{"compound": "reaction Ti(Cp)* → Ti* + (Cp)* on Al-terminated γ-TiAl(110)", "method": "harmonic transition-state theory on RPBE//rev-vdW-DF2", "log10 of the forward rate constant in s⁻¹ (200 °C)": -13.4, "log10 of the forward rate constant in s⁻¹ (300 °C)": -8.8, "log10 of the forward rate constant in s⁻¹ (400 °C)": -5.6, "log10 of the backward rate constant in s⁻¹ (300 °C, per site at unit coverages)": 9.6}
{"compound": "hydrogen interstitial (H_i) in amorphous Ga-Zn oxide with Ga:Zn = 1:2", "system": "q = 0, d(H–Zn) = 1.73 Å, 1.92 Å, d_min(H···O) = 2.49 Å", "method": "r²SCAN", "remark": "a learned potential made the glass", "Bader charge of H [e]": -0.22}
{"compound": "gaseous Ga(NEtMe)2", "system": "name: bis(ethylmethylamido)gallium", "method": "ωB97M-V//ωB97X-D3(BJ)", "remark": "not checked against measurements", "vertical ionization energy [eV]": 7.09, "adiabatic ionization energy [eV]": 5.80, "vertical electron affinity [eV]": 1.03, "adiabatic electron affinity [eV]": 1.71, "anion vertical detachment energy [eV]": 2.05}
{"compound": "HN(CH₃)₂* → N(CH₃)₂* + H* on the Si-terminated Mo₅Si₃(110) surface", "method": "rev-vdW-DF2", "remark": "not checked against measurements", "reaction energy (each species adsorbed separately) [eV]": -0.77}
{"compound": "zinc-blende boron phosphide", "space_group": "F4̄3m", "system": "sulfur atom occupying a phosphorus lattice site (S_{P}), N_defect = 1e20 cm^-3, charge state +1, free-carrier scattering omitted", "method": "PBEsol (partly with r2SCAN force constants) + T-matrix and Boltzmann transport", "remark": "the same calculation in r2SCAN missed its lab check on dopants that give free carriers", "mean phonon-defect scattering rate from the force-constant change alone (1.5 THz) [ns⁻¹]": 0.0017, "mean phonon-defect scattering rate from the force-constant change alone (2 THz) [ns⁻¹]": 0.0054, "mean phonon-defect scattering rate from the force-constant change alone (3 THz) [ns⁻¹]": 0.027, "mean phonon-defect scattering rate from the force-constant change alone (4 THz) [ns⁻¹]": 0.084, "mean phonon-defect scattering rate from the force-constant change alone (6 THz) [ns⁻¹]": 0.64, "mean phonon-defect scattering rate from the force-constant change alone (8 THz) [ns⁻¹]": 2.6}
{"compound": "amorphous In-Zn-O with In:Zn = 1:5", "system": "O atom (bonded to 4 Zn; 3.02 Å from the defect) at interstitial H (charge -1; as a hydroxyl; nearest metals Zn at 2.3 Å, Zn at 2.3 Å, Zn at 2.6 Å, Zn at 2.7 Å and Zn at 2.9 Å)", "method": "r²SCAN", "remark": "such values missed their lab check; a learned potential made the glass; it may ionize in a larger cell; metals trap two of the electrons, and in HSE06 such forms are almost never as stable as charge +1", "quadrupole coupling C_Q of ¹⁷O [MHz]": 1.54, "field-gradient asymmetry η": 0.46}
{"compound": "tetragonal YRu₂Si₂", "space_group": "I4/mmm", "method": "r²SCAN", "remark": "not checked against measurements", "electron-phonon coupling constant λ": 0.289, "transport electron-phonon coupling constant λ_tr (along a)": 0.302, "transport electron-phonon coupling constant λ_tr (along c)": 0.307, "logarithmic average phonon energy ω_log [meV]": 21.3}
{"compound": "gaseous GeFI", "system": "name: fluoroiodogermylene", "method": "binary-encounter-Bethe (BEB) theory on Hartree-Fock orbitals with an ωB97M-V threshold", "remark": "not checked against measurements", "peak total electron-impact ionization cross section [Å²]": 9.22, "electron energy at the peak of the ionization cross section [eV]": 62}
{"compound": "OOH on W(110)", "method": "r2SCAN+rVV10//rev-vdW-DF2", "remark": "the same calculation in rev-vdW-DF2 missed its lab check; some starts fell apart, so it may be short-lived", "formation energy (against H2O(g) and H2(g)) [eV]": 2.45}
{"compound": "Si(110), with one H on each top Si atom", "system": "etch step (*Si)(*SiH)2SiH + HF(g) + H2O(g) → (*SiH)2SiHF + *SiH + H2O(g) (HF breaking the Si-Si back bond, with H2O as the proton's relay), 1.25 nm² cell", "method": "rev-vdW-DF2//r2SCAN+rVV10", "remark": "r2SCAN+rVV10 missed its lab check on barriers; a higher saddle may lie on the way; the saddle covers only part of the step", "activation barrier (from the adsorbed state) [eV]": 1.71, "transition-state energy (relative to the separated reactants) [eV]": 1.05, "reverse barrier (from the adsorbed products) [eV]": 1.84}
{"compound": "amorphous HfO₂ with 6.7 OH/nm²", "system": "reaction [C4H10O3P]H* + HfCl4 → [C4H10O3P]HfCl3* + HCl at a full inhibitor layer of butylphosphonic acid (bound by BuPO3H2 + OH* → PC4H10O3* + H2O; 3.3 per nm²), cell footprint 1.19 nm²", "method": "r2SCAN+rVV10", "remark": "an unconfirmed saddle; one patch of a glass that a learned potential made", "Bader charge of the reacting H atom at the transition state [e]": 0.49, "Bader charge of the reacting O atom at the transition state [e]": -1.49, "Bader charge of the reacting Hf atom at the transition state [e]": 2.59, "Bader charge of the reacting Cl atom at the transition state [e]": -0.53}
{"compound": "bare Co(0001) surface", "system": "C atom (in C2H5S; bonded to 3 H and C) of the adsorbed product of the step EtSH → SEt* + H* (EtSH dissociates at a bond to H), surface coverage 1.19 nm⁻²", "method": "PBEsol ΔSCF on r2SCAN+rVV10 geometries", "remark": "not checked against measurements; the product may have lower forms; the hole is probably overscreened in this small cell", "core-level C 1s binding-energy shift (relative to C bonded to 3 H and C in gaseous EtSH, after adding the adsorbate-free surface's work function) [eV]": -1.05}
{"compound": "gaseous tetrakis(ethylmethylamido)tin (Sn(NEtMe)4)", "system": "C atom (bonded to 3 H and N; one of 4 alike), single molecule in vacuum", "method": "RPBE ΔSCF on r2SCAN+rVV10 geometries", "core-level C 1s binding energy (from the vacuum level, calibrated to one measured line) [eV]": 290.76, "core-level C 1s binding-energy shift (relative to C bonded to 4 H in gaseous CH4) [eV]": -0.08}
{"compound": "amorphous phase of In-Ga-Zn-O with 5:1:3 cation stoichiometry", "system": "O atom (bonded to 2 In and 2 Zn; 2.49 Å from the defect) at an O vacancy (charge +2; the missing O was bonded to 2 In and 2 Zn; nearest metals In at 2.4 Å, Zn at 2.5 Å, Zn at 2.5 Å, In at 2.7 Å and Zn at 3.0 Å)", "method": "r²SCAN", "remark": "such values missed their lab check; a learned potential made the glass", "quadrupole coupling C_Q of ¹⁷O [MHz]": -2.31, "field-gradient asymmetry η": 0.17}
{"compound": "gaseous SiCl2I2", "system": "name: dichlorodiiodosilane", "method": "B2GP-PLYP-D3(BJ)//ωB97X-D3(BJ)", "remark": "not checked against measurements", "vertical electron affinity [eV]": 0.23, "adiabatic electron affinity [eV]": 1.47, "anion vertical detachment energy [eV]": 2.66}
{"compound": "orthorhombic Al₂Ti", "space_group": "Cmmm", "system": "titanium antisite on the aluminum site (Ti_{Al}), the 2d Al site, with the a axis shorter than b", "method": "PBEsol", "remark": "it's magnetic in only some functionals", "local magnetic moment of the Ti defect atom along the cell's [μB]": 0.00}